clean p(2×2)-reconstructed Ge(100) surface with asymmetric (buckled) dimers after uptake of 6.3 Cl atoms/nm², reaction HCl(g) → Cl(surface) + 1/2 H2(g), 1.28 nm² surface cell
functional: r²SCAN+rVV10
remark: this method missed its lab check on metals
mean reaction energy (from zero up to this coverage): -1.28 eV

Cl-terminated Si0.5Ge0.5(100)-(2×1) (one Cl per dimer atom) after adsorption of 6.5 O atoms/nm², reaction H2O(g) → O(surface) + H2(g), 1.23 nm² surface cell
functional: r²SCAN+rVV10
remark: this method missed its lab check on metals; a rebuilt layer, which a real surface needn't reach; one random arrangement of the alloy
mean reaction energy (from zero up to this coverage): -1.43 eV

initially bare W(110), after adsorbing 3.5 Cl per nm², reaction 1/2 Cl2(g) → Cl(surface), 0.85 nm² cell
functional: RPBE//r²SCAN+rVV10
remark: r2SCAN+rVV10 missed its lab check
mean reaction energy (from zero up to this coverage): -2.34 eV
mean reaction energy (from 1.2 per nm² up to this coverage): -2.34 eV

F-exchanged Si(111):Cl (one Cl per top Si atom) with 2.6 Cl per nm² converted to F, reaction Cl(surface) + 1/2 F2(g) → F(surface) + 1/2 Cl2(g), 1.15 nm² surface cell
functional: RPBE//r²SCAN+rVV10
remark: r2SCAN+rVV10 missed its lab check on metals
mean reaction energy (from zero up to this coverage): -2.12 eV

initially bare Cu(111), after adsorbing 1.5 Br per nm², reaction HBr(g) → Br(surface) + 1/2 H2(g), 0.66 nm² cell
functional: r²SCAN+rVV10
remark: this method missed its lab check
mean reaction energy (from zero up to this coverage): -1.65 eV

hydroxylated α-quartz SiO2(0001) (9.7 geminal silanols/nm²) after adsorption of 5.6 HCl/nm², reaction HCl(g) → HCl(surface, split or whole), 1.44 nm² surface cell
functional: RPBE//r²SCAN+rVV10
remark: not checked against measurements
mean reaction energy (from zero up to this coverage): 0.01 eV
mean reaction energy (from 4.2 per nm² up to this coverage): 0.07 eV

initially bare Mo(110), after adsorbing 14.3 Br per nm², reaction Br(g) → Br(surface), 0.84 nm² cell
functional: rev-vdW-DF2//r²SCAN+rVV10
remark: r2SCAN+rVV10 missed its lab check; a rebuilt layer, which a real surface needn't reach
mean reaction energy (from zero up to this coverage): -2.87 eV

structurally rearranged NH2- and NH-functionalized amorphous Si3N4 with fluorine in place of 3.4 NH2 groups per square nanometer, reaction NH2(surface) + HF(g) → F(surface) + NH3(g), 1.16 nm² surface cell
functional: r²SCAN+rVV10
remark: not checked against measurements; its edge-sharing tetrahedra may be unusually reactive; one patch of a glass that a learned potential made
mean reaction energy (from zero up to this coverage): -0.90 eV
mean reaction energy (from 2.6 per nm² up to this coverage): -0.61 eV

AlN(10-10) + 4.3 F/nm² (adsorbed on the bare surface), reaction 1/2 F2(g) → F(surface), 0.93 nm² surface cell
functional: HSE06//r²SCAN+rVV10
remark: not checked against measurements; a rebuilt layer, which a real surface needn't reach
mean reaction energy (from zero up to this coverage): -4.12 eV
mean reaction energy (from 2.2 per nm² up to this coverage): -4.37 eV

initially unpassivated aluminum (110) surface with fluorine adsorbed to an areal density of 26.7 atoms/nm², reaction 1/2 F2(g) → F(surface), 0.90 nm² surface cell
functional: r²SCAN+rVV10
remark: this method missed its lab check; a rebuilt layer, which a real surface needn't reach
mean reaction energy (from zero up to this coverage): -4.97 eV
mean reaction energy (from 17.8 per nm² up to this coverage): -5.19 eV

initially clean w-ZnO(10-10) after exchanging 0.7 O per nm² for 2 Cl each, reaction O(surface) + Cl2(g) → 2 Cl(surface) + 1/2 O2(g), 1.34 nm² surface cell
functional: HSE06//r²SCAN+rVV10
remark: not checked against measurements
mean reaction energy (from zero up to this coverage): -1.62 eV

HCl/TiO2(110) (rutile, 2.6 molecules nm⁻² adsorbed on the clean surface), reaction HCl(g) → HCl(surface, split or whole), 1.15 nm² surface cell
functional: rev-vdW-DF2//r²SCAN+rVV10
remark: not checked against measurements; sensitive to the slab's thickness
mean reaction energy (from zero up to this coverage): -1.19 eV
mean reaction energy (from 1.7 per nm² up to this coverage): -1.00 eV

initially bare TiN(100), after adsorbing 1.4 Br per nm², reaction 1/2 Br2(g) → Br(surface), 0.71 nm² cell
functional: rev-vdW-DF2//r²SCAN+rVV10
remark: not checked against measurements
mean reaction energy (from zero up to this coverage): -2.20 eV

rearranged form of hydroxylated hexagonal La2O3(0001), with OH, after adsorbing 3.3 HF per nm², reaction HF(g) → HF(surface, split or whole), 1.20 nm² cell
functional: rev-vdW-DF2//r²SCAN+rVV10
remark: not checked against measurements; a rebuilt layer, which a real surface needn't reach
mean reaction energy (from zero up to this coverage): -1.91 eV
mean reaction energy (from 1.7 per nm² up to this coverage): -2.01 eV

amorphous HfO2 with an initial OH coverage of 6.7 nm⁻², after substitution of 5.0 OH/nm² by F, reaction OH(surface) + 1/2 F2(g) → F(surface) + 1/2 O2(g) + 1/2 H2(g), 1.20 nm² surface cell
functional: rev-vdW-DF2//r²SCAN+rVV10
remark: not checked against measurements; a rebuilt layer, which a real surface needn't reach; one patch of a glass that a learned potential made
mean reaction energy (from zero up to this coverage): -0.71 eV

O/ML-MoS2 at 0.7 O per nm², reaction 1/2 O2(g) → O(surface), 1.40 nm² surface cell
functional: HSE06//r²SCAN+rVV10
remark: not checked against measurements
mean reaction energy (from zero up to this coverage): -0.34 eV